Simulation summary

When hydrogen at an interstitial site near the interface of nitrided SiO2 with the polar basal faces of 4H-SiC (C-face 4H-SiC(000-1) with nitrided SiO2, in the amorphous SiO2 0.2 Å from interface 2, coordinated to 1 N at charge +1 and 1 C at charge -1) is calculated with HSE (remark: one site in one model; a metastable level; includes a wider rearrangement of the stack; its rebonding leaves an atom further out short of a bond; this method missed its lab check), the +1/0 trap level above the valence band edge of 4H-SiC is 1.79 eV, the (+1/0) level below E_C of 4H-SiC is 1.35 eV, the (+1/0) charge transition level above the a-SiO2 VBM is 4.06 eV, the E_CBM(a-SiO2) − ε(+1/0) is 3.41 eV, the 0/-1 trap level above the valence band edge of 4H-SiC is 1.50 eV and the (0/-1) level below E_C of 4H-SiC is 1.64 eV.